Q: What does HSE06-D3(BJ) on r2SCAN+rVV10 geometries give for an antiparallel bilayer of CdI2-type ZnCl2 on PtS2 sliding from AbC AcB to AbC BaC stacking (stacking order: bottom → top, anions: uppercase, in-plane lattices: strained to match) (remark: not checked against measurements)?
A: The change in the electrostatic potential step (vacuum above minus below) is -48.8 mV and the switchable 2D polarization (half the magnitude of the change in the vertical dipole per area) is 0.216 pC/m.

Task: estimate the HSE06-D3(BJ) on r2SCAN+rVV10 geometries result for a parallel bilayer of GaSe-type AlS on GaS sliding from AbbA BccB to AbbA CaaC stacking (stacking order: bottom → top, anions: uppercase, in-plane lattices: strained to match) (remark: not checked against measurements).
Answer: change in the electrostatic potential step (vacuum above minus below) -6.0 mV and switchable 2D polarization (half the magnitude of the change in the vertical dipole per area) 0.026 pC/m

Task: estimate the HSE06-D3(BJ) on r2SCAN+rVV10 geometries result for untwisted (0°) bilayer GaSe under in-plane interlayer translation from AbbA BccB to AbbA CaaC (strain: -2% biaxial, stacking order: bottom → top, anions: uppercase) (remark: not checked against measurements).
Answer: change in the electrostatic potential step (vacuum above minus below) 31.3 mV and switchable 2D polarization (half the magnitude of the change in the vertical dipole per area) 0.139 pC/m

Q: What does HSE06-D3(BJ) on r2SCAN+rVV10 geometries give for an antiparallel bilayer of H-WTe2 on GaS sliding from AbbA BaB to AbbA CbC stacking (stacking order: bottom → top, anions: uppercase, in-plane lattices: strained to match) (remark: not checked against measurements)?
A: The change in the electrostatic potential step (vacuum above minus below) is -14.6 mV and the switchable 2D polarization (half the magnitude of the change in the vertical dipole per area) is 0.065 pC/m.

Task: estimate the HSE06-D3(BJ) on r2SCAN+rVV10 geometries result for a bilayer of WSSe (S-W-Se from the bottom) on WSSe (Se-W-S from the bottom) sliding from AbA BcB to AbA CaC stacking (under a vertical pressure of 8 GPa, sites lettered from the bottom, anions in capitals) (remark: not checked against measurements).
Answer: change in the electrostatic potential step (vacuum above minus below) 301.6 mV and switchable 2D polarization (half the magnitude of the change in the vertical dipole per area) 1.335 pC/m